rev-vdW-DF2 gives rhombohedral Br2Sn2Te (space group R-3m) a cell volume per atom of 33 A^3/atom.